Compound, Space group, Theory, Transverse speed of sound in a polycrystal [km/s], Elastic Debye temperature [K]
tetragonal Co4AgRu5, P4/mmm, DFT (PBEsol), 3.397, 487.2
rhombohedral TiGaF6, R-3, DFT (PBEsol), 2.824, 394.3
monoclinic MgGaAlS3Se, Cm, MACE-MPA-0 (machine-learned potential), 2.660, 307.4
AgHg2InSe2S2, P1, PET-OMat-S (machine-learned potential), 1.558, 171.9